{"formula": "tetragonal ZnSnBi2", "sg": "I-42d", "xc": "HSEsol", "D(E) averaged from about 0.4 eV below to about 0.4 eV above EF [states/eV per atom]": 0.072}
{"formula": "trigonal Ti2MoAl8Ni", "sg": "P3m1", "xc": "TM", "D(E) averaged from about 0.4 eV below to about 0.4 eV above EF [states/eV per atom]": 0.590}
{"formula": "orthorhombic mercuric selenide (HgSe)", "sg": "Pmmn", "case": "(100)-oriented surface, thickness t = 6.5 Å", "xc": "DFT-LDA", "remark": "doubtful: it includes the strain energy of another functional's geometry", "surface energy per unit area [J m⁻²]": 0.30}
{"formula": "orthorhombic SrCu2Al3", "sg": "Cmcm", "case": "Cu_Al^{0} defect (8-fold site), 24-atom supercell, referenced to the pure elements", "xc": "DFT (PBEsol)", "E_f [eV]": 0.39}
{"formula": "monoclinic FeCoNi10", "sg": "C2/m", "xc": "MEAM (force field)", "S-wave velocity of the polycrystalline material [km/s]": 3.156, "ΘD (elastic) [K]": 471.1}
{"formula": "(001)-oriented orthorhombic Ni5SnAs2 surface", "sg": "Immm", "case": "thickness t = 11.1 Å", "xc": "DFT (PBEsol)", "D(E) averaged from about 0.2 eV below to about 0.2 eV above EF [states/eV per atom]": 0.647}
{"formula": "HfSTe", "sg": "P3m1", "xc": "TM", "remark": "doubtful: it includes the strain energy of another functional's geometry", "formation energy per atom [eV atom⁻¹]": -1.25}
{"formula": "tetragonal MgSc2InN", "sg": "P4/mmm", "case": "V_Sc^{0} defect, 30-atom supercell, referenced to the pure elements", "xc": "HSE06 hybrid DFT", "remark": "doubtful: it includes the strain energy of another functional's geometry", "E_f [eV]": 3.45}